{"compound": "amorphous HfO₂ (bare surface)", "system": "recoil ejection of O from the surface, single recoil event of 11.13 eV, O knocked outward at 0° to the surface normal, starting 1.21 Å below the highest atom, 3 O-Hf bonds to the substrate, 1.19 nm² supercell at 0 K", "method": "r2SCAN molecular dynamics", "remark": "a learned potential made the glass", "largest force drawing O back toward the surface [eV/Å]": 6.00, "upward shift of the oxygen atom where the force is largest [Å]": 1.07, "polar ejection angle θ as the O clears the surface [deg]": 50, "lateral translational energy of O upon detachment from the surface [eV]": 0.67, "kinetic energy in the slab upon escape of the oxygen atom [eV]": 0.37, "maximum atomic displacement in the slab as the O atom clears the surface [Å]": 0.33}